{"compound": "trigonal WMo₅N₃", "space_group": "P3m1, no. 156", "method": "HSE06", "DOS within ~0.2 eV of E_F [states/eV per atom]": 0.385}